Ga$_{4}$SnSb$_{2}$Te (I-42m), Al interstitial defect by r²SCAN+rVV10 -> change in total cell magnetisation on addition of one aluminum atom 0.00 μB
Hf$_{5}$Si$_{4}$ (P4$_{1}$2$_{1}$2), Al interstitial defect by r2SCAN -> change in total cell magnetisation on addition of one aluminum atom 0.00 μB
Co$_{5}$Ga (C2/m), Al interstitial defect by r2SCAN -> change in total cell magnetisation on addition of one aluminum atom -0.65 μB
AgIn$_{3}$P$_{2}$Te$_{2}$ (P-4m2), Al interstitial defect by r²SCAN+rVV10 -> change in total cell magnetisation on addition of one aluminum atom 0.00 μB